Simulation summary

| Crystal | Functional | C–C separation in the transition state of the bond undergoing scission [Å] | Magnitude of the TS imaginary frequency with the slab atoms held fixed [1/cm] | Transition-state net Bader charge of the adsorbate [e] | Zero-point energy correction to the forward activation energy [eV] |
|---|---|---|---|---|---|
| decomposition of adsorbed CH₃CH to adsorbed CH₃ and adsorbed CH on the Rh(100) surface | rev-vdW-DF2 | 1.93 | 528 | -0.32 | -0.05 |